compound & symmetry & observed & method & result \\
\hline
LiY3GeS7 & P63 & - & r²SCAN & E$_{form}$ -1.8 eV/atom \\
BaAu2Zn & Pnma & - & r²SCAN & real relative permittivity (n² − k²) at 633 nm -3.5; dielectric loss factor ε″ at 633 nm wavelength 16 \\
Zr2Pd2CuAgIn2 & P-4m2 & - & r²SCAN & Zr 4d projected DOS at the Fermi level (states/eV per Zr atom) 0.82; Pd 4d projected DOS at the Fermi level (states/eV per Pd atom) 0.16; Cu 3d projected DOS at the Fermi level (states/eV per Cu atom) 0.12; Ag 4d projected DOS at the Fermi level (states/eV per Ag atom) 0.080; In 5s projected DOS at the Fermi level (states/eV per In atom) 0.013; In 5p projected DOS at the Fermi level (states/eV per In atom) 0.25 \\
Ge1 In4 & #12 & - & r²SCAN & spectral width of the hyperbolic regime 0.00 eV; avg. Im ε$_{inter}$ for λ from 800 to 2500 nm 68 \\
Cu1 Hf1 Rb1 Se1 Te2 & #63 & - & r2SCAN+rVV10 & normalized first moment of the occupied Te 5s projected density of states about the VBM -11.46 eV; number of electrons in occupied 5p states per Te atom 4.7; normalized first moment of the occupied Te 5p projected density of states about the VBM -2.95 eV; number of electrons in occupied 4p states per Se atom 4.8; normalized first moment of the occupied Se 4p projected density of states about the VBM -3.74 eV \\
Co5 Cr2 Ni4 & #12 & - & r²SCAN & total magnetic moment per atom 1.0 μB/atom \\
KPu2Br8 & P-1 & - & r2SCAN+U & average volume of potassium atoms by Bader partitioning 23.5 Å^3; average volume of plutonium atoms by Bader partitioning 20.2 Å^3; average volume of bromine atoms by Bader partitioning 39.2 Å^3 \\
Ba1 Ge2 O7 Zr1 & #5 & - & r²SCAN & m*$_{DOS}$ (electrons) 0.51 m_0; 300 K effective density of conduction-band states N$_{C}$ 9.2e+18 cm⁻³; energy separation to the next conduction band 0.75 eV; m$_{h}$* 2.7 m_0; m$_{h}$* (DOS) 4.5 m_0; N$_{V}$ (300 K) 2.4e+20 cm⁻³ \\
Ag2 Ce1 S6 Sc2 & #12 & - & r²SCAN & magnitude of the Sc quadrupole coupling constant 5.63 MHz; highest Sc NQR frequency 1.19 MHz \\
Pd4AgSb & C2/m & - & r²SCAN & Im ε$_{inter}$ at ħω = 3 eV 10; Im ε$_{inter}$ at ħω = 5 eV 5.9 \\
Au1 C1 Ti2 & #166 & - & r²SCAN & dip position in the reflection spectrum 620 nm; reflectance R(λ$_{dip}$) 36 % \\
O33 P1 Ta12 & #5 & - & r²SCAN & number of electrons in occupied 5d states per Ta atom 2.3; occupied Ta 5d band center relative to the Fermi level -3.82 eV; number of electrons in occupied 3p states per P atom 1.0; occupied P 3p band center relative to the Fermi level -5.31 eV; number of electrons in occupied 2p states per O atom 4.9; occupied O 2p band center relative to the Fermi level -2.57 eV \\
Y1 Zn5 & #191 & - & r²SCAN & real relative permittivity (n² − k²) at 633 nm -9.8; dielectric loss factor ε″ at 633 nm wavelength 16 \\
Al1 Hf1 Pd6 & #123 & - & r²SCAN & Fermi-level density of states g(E$_{F}$) in the presence of SOC 0.30 per eV per atom \\
sylvanite (AgAuTe$_{4}$) & - & - & r2SCAN+rVV10 & mean net atomic charge of Ag from Bader analysis 0.13 e; mean net atomic charge of Au from Bader analysis -0.26 e; mean net atomic charge of Te from Bader analysis 0.03 e \\
LaPO4 & I41/amd & LaPO4 (P21/c): band gap = 8.7 eV & HSE06 & calculated band gap 7.3 eV \\